DFT results

crystal  system  method  remark  result
InGaZnO4 in the amorphous state  O atom (bonded to 2 In and 1 Ga; 3.99 Å from the defect) at an O vacancy (charge 0; the missing O was bonded to 1 Ga and 3 Zn; nearest metals Ga at 1.5 Å, Zn at 1.5 Å, Zn at 2.6 Å, Zn at 2.7 Å and Ga at 3.6 Å)  LAK on r²SCAN geometries  such values missed their lab check; a learned potential made the glass  ¹⁷O NMR quadrupolar coupling parameter C_Q 5.07 MHz
a-Ga-Zn-O (cation ratio Ga:Zn = 5:1)  O atom (bonded to 3 Ga; 2.82 Å from the defect) at an O vacancy holding one H (charge -1; as H on metal; the missing O was bonded to 2 Ga and 2 Zn; nearest metals Ga at 1.4 Å, Ga at 1.7 Å, Ga at 2.1 Å, Ga at 3.0 Å and Ga at 3.6 Å)  LAK on r²SCAN geometries  such values missed their lab check; a learned potential made the glass; metals trap two of the electrons, and in HSE06 such forms are almost never as stable as charge +1  ¹⁷O NMR quadrupolar coupling parameter C_Q 6.04 MHz
non-crystalline In–Ga–Zn oxide with [In]:[Ga]:[Zn] = 1:3:2  O atom (bonded to 3 Ga and 1 Zn; 3.77 Å from the defect) at an O vacancy holding two H (charge +2; as one H on metal and a hydroxyl; the missing O was bonded to 1 In, 1 Ga and 2 Zn; nearest metals Ga at 1.7 Å, Zn at 2.1 Å, Zn at 2.3 Å, In at 2.8 Å and Ga at 3.5 Å)  r2SCAN  such values missed their lab check; a learned potential made the glass  ¹⁷O NMR quadrupolar coupling parameter C_Q 3.49 MHz; electric-field-gradient (EFG) asymmetry η 0.37
non-crystalline In–Ga–Zn oxide with [In]:[Ga]:[Zn] = 1:1:2  O atom (bonded to 3 In; to 3 In and 1 Zn without the defect; 3.25 Å from the defect) at interstitial H (charge +1; as a hydroxyl; nearest metals Zn at 2.5 Å, Zn at 2.6 Å, In at 2.7 Å, In at 2.8 Å and Ga at 2.9 Å)  LAK on r²SCAN geometries  such values missed their lab check; a learned potential made the glass; includes a lasting rearrangement of the glass  ¹⁷O NMR quadrupolar coupling parameter C_Q 3.63 MHz